Computed values

WC gives PtFe2Pd [P4/mmm] (remark: doubtful: it includes the strain energy of another functional's geometry) an energy of mixing from PtPd3 and PtFe3 in the Pm-3m structure of -96.46 meV/atom.